Computed values

LAK on r²SCAN geometries predicts that heavily antimony-doped SiGe (F-43m, 1.5×10²¹ dopant atoms/cm³ on 6.25% of the silicon sites) (ordered alloy, periodic dopants in charge state q = 0, undoped lattice parameters from r2SCAN, w/o SOC) (remark: not checked against measurements) has a height of the Fermi level above the conduction band bottom for rigid-band doping of the pure crystal to the same free-electron density of 0.348 eV and a density of states at EF with the host bands unperturbed and EF shifted to give the same electron concentration of 7e+21 per eV per cm³.
TASK on r²SCAN geometries predicts that GaN:S (P63mc, [S] = 1.2×10²¹ cm⁻³, 2.78% of N sites) (neutral dopants in a periodic supercell, undoped r2SCAN lattice parameters, without SOC) (remark: not checked against measurements) has a Fermi energy above the conduction band edge for jellium doping of the pure host to the same electron density of 1.334 eV.